## alpha-KB₃H₈
r²SCAN results
square root of the a-axis mean-square displacement of K at 298 K: 0.213 Å
b-axis RMS displacement of K at 298 K: 0.170 Å
298 K rms displacement ⟨u_c²⟩^(1/2) of potassium atoms: 0.224 Å
square root of the a-axis mean-square displacement of B at 298 K: 0.195 Å
b-axis RMS displacement of B at 298 K: 0.175 Å
298 K rms displacement ⟨u_c²⟩^(1/2) of boron atoms: 0.183 Å